Formula & Space group & Theory & Result \\
\hline
V$_{2}$MnOs$_{2}$ & I4mm, #107 & HSE06 & density of electronic states g(E) within roughly 0.4 eV on either side of the Fermi level 0.385 states/eV per atom; highest Gamma-point phonon wavenumber of the calculated cell 388.0 1/cm \\
Co$_{4}$AlIn$_{2}$Ge & Pmmm, #47 & PBEsol+SOC & density of electronic states g(E) within roughly 0.4 eV on either side of the Fermi level 0.658 states/eV per atom; maximum local spin moment 0.585 μ_B; highest atom-resolved orbital moment m$_{L}$ in absolute value 0.037 μ_B \\
LuScIn$_{2}$ & P4/mmm, #123 & WC & density of electronic states g(E) within roughly 0.4 eV on either side of the Fermi level 0.826 states/eV per atom \\
Mg$_{4}$Sc$_{3}$Ag & Im$\bar{3}$m, #229 & HSE06 & density of electronic states g(E) within roughly 0.4 eV on either side of the Fermi level 0.584 states/eV per atom \\